surface reaction Al(CH<sub>3</sub>CH(CH<sub>2</sub>)CH<sub>3</sub>)2(Me-amd)(ads) → Al(CH<sub>3</sub>CH(CH<sub>2</sub>)CH<sub>3</sub>)(Me-amd)(ads) + CH<sub>3</sub>CH(CH<sub>2</sub>)CH<sub>3</sub>(ads) on Al/Ir-terminated IrAl(110), Me-amd: N,N'-dimethylacetamidinate by harmonic transition-state theory on optB88-vdW//rev-vdW-DF2 (remark: the same calculation in rev-vdW-DF2 missed its lab check on barriers) → log10 of the forward rate constant in s⁻¹ (200 °C) 10.2, log10 of the forward rate constant in s⁻¹ (300 °C) 10.8, log10 of the forward rate constant in s⁻¹ (400 °C) 11.1, log10 of the backward rate constant in s⁻¹ (300 °C, per site at unit coverages) 3.9, log10 of the reaction probability per collision from the gas (300 °C) 0.0
In-Ga-O in the amorphous phase (In:Ga at. ratio 1:1), O atom (neighbours Ga at 1.87 Å (which has 4 O), Ga at 1.88 Å (4 O), Ga at 1.91 Å (3 O); 3.16 Å from the defect) at an O vacancy (charge 0; the missing O was bonded to 2 In and 1 Ga; nearest metals Ga at 1.5 Å, In at 1.7 Å, In at 2.7 Å, Ga at 3.1 Å and Ga at 3.2 Å) by HSE06 on r²SCAN geometries (remark: such values missed their lab check; a learned potential made the glass) → quadrupole coupling C_Q of ¹⁷O 5.30 MHz, field-gradient asymmetry η 0.62